Computed values

* decomposition step of surface-bound cyclic C(C)CHCHCHCH to cyclic C(C)CCHCHCH plus adsorbed H on Ir(211): rev-vdW-DF2 (remark: not checked against measurements) reaction energy (each species adsorbed separately) -0.04 eV
* CH3NC(CH2)NCH2* → CH3NCCH2* + CH2N* reaction on silicon-terminated MnP-type RhSi(011) (axes b < a < c): optB88-vdW//rev-vdW-DF2 (remark: not checked against measurements) reaction energy (each species adsorbed separately) 0.01 eV